First-principles data

Compound	Symmetry	Case	Theory	Remark	Total spin moment m$_{s}$ of the cell [μB]	Maximum atom-resolved spin moment [μB]
triclinic AgInSe$_{4}$Zn$_{2}$	P1, no. 1	Sn$_{\mathrm{In}}$ center, 1 out of 4	DFT (PBE)	doubtful: the moment doesn't fit the electron count, so bands are partly filled on this k-mesh	0.500	0.070
ZnCr2O4	I41/amd	N substituting for O, 1 in 16	DFT (PBEsol)	-	0.999	2.973
α-beryllium dibromide	-	V$_{\mathrm{Be}}^{×}$ center, supercell size: 30 atoms	rev-vdW-DF2	-	2.003	0.390
β-bismuth tetratitanate	-	Pb$_{\mathrm{Bi}}$ center, 1 out of 4	DFT (PBE)	doubtful	0.333	0.043
Bi2FeAlO6	R3, rhombohedral	point defect Pb_{Bi} (site 2 of 2), 1 in 6	TPSS	-	14	3.977
rhombohedral K$_{4}$P$_{2}$Zn	R$\bar{3}$m, no. 166	Zn$_{\mathrm{P}}^{×}$ center, supercell size: 28 atoms	r2SCAN meta-GGA	-	1	0.070
HfZrGe2O8	C2	Sb substituting for Ge (site 2 of 2), 1 in 4	DFT (PBEsol)	doubtful: it relaxed to a cell whose proportions differ from the given one's by over 8%	0.962	0.244
Zn3In2Te6	P3m1	Cd substituting for In (4-fold site), 1 in 6	rVV10	doubtful: the moment doesn't fit the electron count, so bands are partly filled on this k-mesh	0.554	0.046
tetragonal thallium tetrafluoroaluminate (TlAlF$_{4}$)	I4/mcm, no. 140	Si$_{\mathrm{Al}}$ center, 1 out of 4	RPBE	doubtful	0.287	0.062
GaInSe$_{2}$	-	Pb$_{\mathrm{In}}$ center in a sheet, 1 out of 8	DFT (PBEsol)	-	1	0.130
diamond cubic elemental silicon	Fd$\bar{3}$m, no. 227	N$_{\mathrm{Si}}$ center, 1 out of 32	DFT (PBE)	-	0.926	0.054
In$_{2}$SSe	-	Sb$_{\mathrm{Se}}$ center in a sheet, 11.1% Sb substitution	HSE06 hybrid DFT	-	1	0.264